Simulation summary

Calculations on ZrVS4 in P-3m1, No. 164 with rVV10 yield a magnetic moment of 0.2 μ_B/atom.

With HSE, we obtain for V2FePt9 in P4/mmm a magnetic moment of 0.8 μ_B/atom.

With r²SCAN, we obtain for Ti2FeIr2PdZnGa in I212121, No. 24 (uniaxial strain ∥ [100]: +1.2%) a magnetic moment of 0.1 μ_B/atom.

Calculations on MnCo2B4 in Immm, No. 71 (↑↓↑↓ spin order) with GGA-PBEsol yield a magnetic moment of 0.0 μ_B/atom.